Computed values

Crystal; Space group; System; Method; Result
CaEuPBr; R3m; Mössbauer hyperfine parameters of 151Eu; r2SCAN+rVV10; "δIS (Eu, rel. to EuF₃) -10.2 mm/s; quadrupolar coupling constant at the Eu nucleus 7.65 mm/s; principal EFG component Vzz at the Eu site 6.09 ×10²¹ V/m²; Eu-site field-gradient asymmetry parameter 0.00"
EuAcS₂; P4/mmm; Mössbauer hyperfine parameters of 151Eu; r2SCAN+rVV10; "δIS (Eu, rel. to EuF₃) -11.7 mm/s; quadrupolar coupling constant at the Eu nucleus 1.61 mm/s; principal EFG component Vzz at the Eu site 1.28 ×10²¹ V/m²; Eu-site field-gradient asymmetry parameter 0.06"
Eu₆UO₁₂; R3̄; Mössbauer hyperfine parameters of 151Eu; r2SCAN meta-GGA; δIS (Eu, rel. to EuF₃) 0.9 mm/s
EuBi₃O₄Cl₄; Pmm2; Mössbauer hyperfine parameters of 151Eu; r2SCAN+rVV10; δIS (Eu, rel. to EuF₃) 0.5 mm/s
EuRh₃B; Pm3̄m; Mössbauer hyperfine parameters of 151Eu; r2SCAN meta-GGA; "δIS (Eu, rel. to EuF₃) 0.5 mm/s; quadrupolar coupling constant at the Eu nucleus 0.00 mm/s"
EuCu₄Al₈; I4/mmm; Mössbauer hyperfine parameters of 151Eu; r2SCAN meta-GGA; "δIS (Eu, rel. to EuF₃) -7.0 mm/s; quadrupolar coupling constant at the Eu nucleus 2.22 mm/s; principal EFG component Vzz at the Eu site 1.77 ×10²¹ V/m²; Eu-site field-gradient asymmetry parameter 0.00"
Eu₂IrGa₃; P6₃/mmc; Mössbauer hyperfine parameters of 151Eu; r2SCAN meta-GGA; "δIS (Eu, rel. to EuF₃) -6.4 mm/s; quadrupolar coupling constant at the Eu nucleus 14.48 mm/s; principal EFG component Vzz at the Eu site 11.5 ×10²¹ V/m²; Eu-site field-gradient asymmetry parameter 0.05"
NaEu₄S₅; I4/m; Mössbauer hyperfine parameters of 151Eu; r2SCAN+rVV10; "δIS (Eu, rel. to EuF₃) -8.5 mm/s; quadrupolar coupling constant at the Eu nucleus -1.20 mm/s; principal EFG component Vzz at the Eu site -0.96 ×10²¹ V/m²; Eu-site field-gradient asymmetry parameter 0.09"
LiEu₂(CN₂)I₃; Fd3̄m; Mössbauer hyperfine parameters of 151Eu; r2SCAN meta-GGA; "δIS (Eu, rel. to EuF₃) -13.8 mm/s; quadrupolar coupling constant at the Eu nucleus -8.02 mm/s; principal EFG component Vzz at the Eu site -6.38 ×10²¹ V/m²; Eu-site field-gradient asymmetry parameter 0.00"
Na₂EuMgSb₂; Pmc2₁; Mössbauer hyperfine parameters of 151Eu; r2SCAN+rVV10; "δIS (Eu, rel. to EuF₃) -10.9 mm/s; quadrupolar coupling constant at the Eu nucleus 7.70 mm/s; principal EFG component Vzz at the Eu site 6.12 ×10²¹ V/m²; Eu-site field-gradient asymmetry parameter 0.43"
EuCo₂(AsO₄)₂; R3̄; Mössbauer hyperfine parameters of 151Eu; r2SCAN meta-GGA; "δIS (Eu, rel. to EuF₃) -14.3 mm/s; quadrupolar coupling constant at the Eu nucleus 3.47 mm/s; principal EFG component Vzz at the Eu site 2.76 ×10²¹ V/m²; Eu-site field-gradient asymmetry parameter 0.00"
EuSi6; Cmcm; 151Eu Mössbauer spectrum; r2SCAN meta-GGA; "δIS (Eu, rel. to EuF₃) -11.0 mm/s; quadrupolar coupling constant at the Eu nucleus 6.66 mm/s; principal EFG component Vzz at the Eu site 5.30 ×10²¹ V/m²; Eu-site field-gradient asymmetry parameter 0.27"
Eu2Re6S11; R-3c; 151Eu Mössbauer spectrum; r2SCAN meta-GGA; "δIS (Eu, rel. to EuF₃) -13.5 mm/s; quadrupolar coupling constant at the Eu nucleus -11.47 mm/s; principal EFG component Vzz at the Eu site -9.12 ×10²¹ V/m²; Eu-site field-gradient asymmetry parameter 0.00"
SrEuAu₂Sb₂; P3̄m1; Mössbauer hyperfine parameters of 151Eu; r2SCAN+rVV10; "δIS (Eu, rel. to EuF₃) -11.6 mm/s; quadrupolar coupling constant at the Eu nucleus 1.04 mm/s; principal EFG component Vzz at the Eu site 0.83 ×10²¹ V/m²; Eu-site field-gradient asymmetry parameter 0.00"
EuMg₅As₄; P3̄m1; Mössbauer hyperfine parameters of 151Eu; r2SCAN meta-GGA; "δIS (Eu, rel. to EuF₃) -11.2 mm/s; quadrupolar coupling constant at the Eu nucleus -2.06 mm/s; principal EFG component Vzz at the Eu site -1.64 ×10²¹ V/m²; Eu-site field-gradient asymmetry parameter 0.00"
K₂EuSi₄O₁₀; P1̄; Mössbauer hyperfine parameters of 151Eu; r2SCAN meta-GGA; "δIS (Eu, rel. to EuF₃) -11.6 mm/s; quadrupolar coupling constant at the Eu nucleus 22.50 mm/s; principal EFG component Vzz at the Eu site 17.9 ×10²¹ V/m²; Eu-site field-gradient asymmetry parameter 0.46"
Fr2LiEuBr6; Fm-3m; 151Eu Mössbauer spectrum; r2SCAN+rVV10; δIS (Eu, rel. to EuF₃) -1.3 mm/s
Eu₂H₃Br; P3̄m1; Mössbauer hyperfine parameters of 151Eu; r2SCAN meta-GGA; "δIS (Eu, rel. to EuF₃) -11.6 mm/s; quadrupolar coupling constant at the Eu nucleus 10.97 mm/s; principal EFG component Vzz at the Eu site 8.73 ×10²¹ V/m²; Eu-site field-gradient asymmetry parameter 0.00"
sodium europium double molybdate (NaEuMo₂O₈); I4̄; Mössbauer hyperfine parameters of 151Eu; r2SCAN meta-GGA; δIS (Eu, rel. to EuF₃) 1.1 mm/s
SrEuAg₂Te₂F₂; P4mm; Mössbauer hyperfine parameters of 151Eu; r2SCAN meta-GGA; "δIS (Eu, rel. to EuF₃) -14.1 mm/s; quadrupolar coupling constant at the Eu nucleus 10.33 mm/s; principal EFG component Vzz at the Eu site 8.22 ×10²¹ V/m²; Eu-site field-gradient asymmetry parameter 0.00"
LaEuAu₂; P2₁/m; Mössbauer hyperfine parameters of 151Eu; r2SCAN meta-GGA; "δIS (Eu, rel. to EuF₃) -6.6 mm/s; quadrupolar coupling constant at the Eu nucleus 9.38 mm/s; principal EFG component Vzz at the Eu site 7.46 ×10²¹ V/m²; Eu-site field-gradient asymmetry parameter 0.75"
EuEr₂S₄; Pnma; Mössbauer hyperfine parameters of 151Eu; r2SCAN meta-GGA; "δIS (Eu, rel. to EuF₃) -12.6 mm/s; quadrupolar coupling constant at the Eu nucleus -2.01 mm/s; principal EFG component Vzz at the Eu site -1.60 ×10²¹ V/m²; Eu-site field-gradient asymmetry parameter 0.36"
Cs3Eu2Cl7; I4/mmm; 151Eu Mössbauer spectrum; r2SCAN+rVV10; "δIS (Eu, rel. to EuF₃) -13.0 mm/s; quadrupolar coupling constant at the Eu nucleus -2.29 mm/s; principal EFG component Vzz at the Eu site -1.82 ×10²¹ V/m²; Eu-site field-gradient asymmetry parameter 0.00"
Cs2EuP4O12; I-4; 151Eu Mössbauer spectrum; r2SCAN meta-GGA; "δIS (Eu, rel. to EuF₃) -15.7 mm/s; quadrupolar coupling constant at the Eu nucleus -7.00 mm/s; principal EFG component Vzz at the Eu site -5.57 ×10²¹ V/m²; Eu-site field-gradient asymmetry parameter 0.00"